{"compound": "solute Ru at a Σ = 3 (110) twist boundary in BCC Mo", "system": "most favorable segregation site, 1 solute per 0.84 nm²", "method": "r2SCAN", "closest Ru-Mo separation at the solute atom [Å]": 2.68, "QTAIM charge of the Ru solute [e]": -0.85, "Voronoi cell volume of the Ru solute [Å³]": 15.7}